[RPBE//rev-vdW-DF2] HfH(NH)F(a) → HfHF(a) + NH(a), HfN(100), Hf/N termination (remark: this method puts whole depositions too far uphill): reaction energy with each species adsorbed separately = 1.86 eV
[r2SCAN+rVV10 on rev-vdW-DF2 geometries] clean Ta-terminated θ-TaN(0001), ordered monolayer of the phosphonic acid C10H6F17O3P (R-PO(OH)2 → RPO3H* + ½ H2, R = 1H,1H,2H,2H-perfluorodecyl), grafting density 3.84 molecules/nm², 2 per simulation cell (remark: this kind of calculation missed its lab check; such changes were mostly too negative; a head's P has sunk onto the metal, so it's no plain phosphonate; a packing that reacted further is lower, so the layer may not last; a proton has passed between the heads, so the equation gives their average form): ΔΦ = -0.32 eV
[HSE06] B4 ZnO, copper-sulfur pair (Cu_Zn–S_O), net charge 0, electron spin 1/2, roughly Cs local symmetry: total spin population on the Cu atoms = 0.70 electrons, total spin population on the O atoms = 0.16 electrons, total spin population on the S atoms = 0.12 electrons, total spin population on the Zn atoms = 0.02 electrons
[PBE0-D3(BJ) on r2SCAN+rVV10 geometries] amorphous SrTiO3, reaction Sr-O + HCl → Sr-Cl + H-O of one molecule with one Sr-O bond, at one 2.5 Å bond picked as typical, with the attacked Sr bonded to 8 O, and the leaving O to 1 Ti and 3 Sr at angles of 94°, 106° and 114° to the bond (remark: a learned potential made the glass): theoretical Γ-point band gap of the cell before the molecule is introduced = 5.65 eV
[HSE06] rutile SnO2 (P42/mnm, No. 136), bismuth on the tin site, charge 0, spin 1/2, about D2h symmetry, nucleus: Sn with 6 O at 2.04 to 2.07 Å, 3.76 Å from the atom with the most spin, mean of 4 alike: N↑ − N↓ in the atom's Voronoi cell = 0.003 electrons, s-projected spin magnetization within the atom's PAW sphere = 0.002 electrons, d-orbital spin population in the atom's PAW sphere = 0.001 electrons, Nf↑ − Nf↓ in the atom's PAW sphere = 0.001 electrons
[rev-vdW-DF2] F_S in free-standing monolayer penta-PdS2 (remark: a lower bound, as the guest's own compounds aren't counted; not checked against measurements): neutral defect formation energy (S-rich, F from F2 gas) = -0.62 eV, neutral defect formation energy (Pd-rich, F from F2 gas) = -0.91 eV
[ωB97M-V//ωB97X-D3(BJ)] intermediate structure along the reaction coordinate for gas-phase BCl3 addition to CrO2Cl2 yielding CrO(BCl2O)Cl3, singlet, with both the reactant and the product bonds (remark: not checked against measurements): 298 K enthalpy referenced to the isolated reactants = 65.6 kJ/mol
[r2SCAN+rVV10] N-doped γ-InSe (space group R3m), 6.25% N on the Se sublattice, 1.1×10²¹ cm⁻³, bulk layered crystal, periodic array of neutral dopants, site beside 3 In (in its layer's upper half, along z), at the undoped r2SCAN+rVV10 lattice, site symmetry 3m (remark: not checked against measurements; another form is close in energy, and other methods may prefer it): in-plane lattice strain (⊥ c) on relaxing the cell = -0.762 %, doping-induced linear strain coefficient β (ε = βN) = -7.27 Å³, theoretical bandgap shift caused solely by the dopants' lattice strain = 0.073 eV
[r2SCAN+rVV10] La,W-codoped polar orthorhombic HfO2 (Pca2₁) with 6.25% La and 3.12% W on the cation sites, zero external stress, random alloy modelled by one Hf29La2WO64 SQS: mean BEC of La = 4.33 e, mean BEC of Hf = 5.23 e, mean BEC of W = 6.57 e, mean BEC of O = -2.61 e
[PBEsol ΔSCF on r2SCAN+rVV10 geometries] hydroxylated h-La2O3(0001) with 10.0 OH nm⁻², surface O atom (bonded to 3 La, and to Al of the adsorbate; 0.7 Å below the adsorbate-free surface's top heavy atom) beside the adsorbed product of the step O-H* + AlEt3 → O-AlEt2* + C2H6, adsorption density 0.83 nm⁻² (remark: its lab check passed, but had no case like this; one of several forms of this termination; the surface is metastable, as it has a lower form; the substrate's O line converged slowly; the product may have lower forms; a little less sure, as it converged slowly): ΔBE(O 1s) vs. the substrate peak = 0.56 eV
[PBEsol at r2SCAN's lattice] zinc-blende SiGe (F-43m), Sb on Si's site next to interstitial F, an ordered alloy, charge 0, Cs symmetry, local vibrational mode: the 3rd highest of 5 found about its light atoms, in a phonon gap (remark: its lab check passed, but had no case like this; the defect has a further local mode, which wasn't calculated): harmonic vibrational frequency (64-site supercell, single k-point) = 269 1/cm
[r2SCAN ΔSCF on r2SCAN+rVV10 geometries] hydroxylated (-111) surface of monoclinic ZrO2 with 4.5 bridging OH groups per nm², surface Zr atom (bonded to 6 O, and to N of the adsorbate; 1.5 Å below the adsorbate-free surface's top heavy atom) beside intact adsorbed SiH(NMe2)3, adsorption density 0.75 nm⁻² (remark: its lab check passed, but had no case like this; a bond of the surface opens; less sure for a transition metal in a compound): ΔBE(Zr 3d5/2) vs. the substrate peak = -0.18 eV, Zr 3d5/2 BE shift from the substrate line (initial-state part only) = -0.21 eV, Zr 3d5/2 XPS shift due to final-state effects, measured from the substrate's own peak = 0.03 eV
[LAK on r2SCAN geometries] amorphous mixed oxide of indium, gallium and zinc in the atomic proportions 1:4:1, Ga atom (bonded to 5 O at 1.84 to 2.05 Å), sample 6, generated by quenching, no defect introduced (remark: such values missed their lab check; a learned potential made the glass): gallium-71 quadrupolar coupling C_Q = -11.3 MHz
[r2SCAN + one-dimensional multiphonon theory with HSE06 coupling] wurtzite GaN (P63mc, No. 186), fluorine-hydrogen pair (F_N–H_i), spin magnetic moments of 0 and 1 μB in charge states +3 and +2, respectively (remark: one charge is never the lowest (negative U); the pair isn't bound at some charges; one vibration describes it poorly; from an extrapolated curve; near or past the s-wave limit, so it only shows fast capture; such values missed their lab check badly, and real capture can be far faster): direct multiphonon-emission cross section for conduction-band electron capture at 300 K, q = +3 = 7.5e-13 cm²
[r2SCAN+rVV10] initially unpassivated InP(110) with fluorine adsorbed to an areal density of 16.3 atoms/nm², surface unit cell of 1.47 nm² (remark: a rebuilt layer, which a real surface needn't reach): number of back bonds broken in the simulation cell = 10
[RPBE on r2SCAN geometries] Ni2Si (Pnma), Co migration by the interstitial mechanism, axes b < a < c (remark: not checked against measurements): diffusion barrier along [010] = 0.41 eV, 3D migration barrier = 0.52 eV, solution energy at the highest saddle point, relative to bulk Co = 3.40 eV, E_int − E_min, with E_int for the true interstitial and E_min for the lowest-energy form, on a host site = 0.22 eV, direct interstitial hopping barrier (no intermediate substitutional configuration) = 0.45 eV